Computed values

Formula  Symmetry  Theory  Result
C3Sb5As  P-3  r2SCAN+rVV10  density 5.88 g/cm³
Mg$_{5}$O$_{3}$  R$\bar{3}$m, no. 166  DFT (r2SCAN)  density 2.87 g/cm³; energy above competing phases 136 meV/atom; cohesive energy 4.23 eV/atom; states at Fermi level 0.13 per eV per atom
Zr$_{3}$Sc$_{2}$S$_{5}$  P$\bar{6}$m2, no. 187  r2SCAN+rVV10  density 4.91 g/cm³; energy above competing phases 49 meV/atom; cohesive energy 6.14 eV/atom; states at Fermi level 0.40 per eV per atom
Sn$_{2}$InCo  C2/m, no. 12  DFT (r2SCAN)  density 7.99 g/cm³; energy above competing phases 40 meV/atom; cohesive energy 3.38 eV/atom; states at Fermi level 0.32 per eV per atom
Zn3BN3  P63/mmc  DFT (r2SCAN)  density 5.08 g/cm³; energy above competing phases 77 meV/atom; cohesive energy 3.91 eV/atom
Al$_{4}$Cu$_{2}$Fe$_{3}$Mg  P4/mmm, no. 123  rev-vdW-DF2  density 5.61 g/cm³; energy above competing phases 13 meV/atom; states at Fermi level 0.63 per eV per atom
Sr$_{5}$O$_{3}$  R$\bar{3}$m, no. 166  DFT (r2SCAN)  density 4.11 g/cm³; energy above competing phases 118 meV/atom; cohesive energy 4.30 eV/atom; states at Fermi level 0.31 per eV per atom
Sn$_{3}$Sc$_{2}$Ba  I4/mmm, no. 139  DFT (r2SCAN)  density 5.29 g/cm³; energy above competing phases 232 meV/atom; cohesive energy 3.83 eV/atom; states at Fermi level 0.64 per eV per atom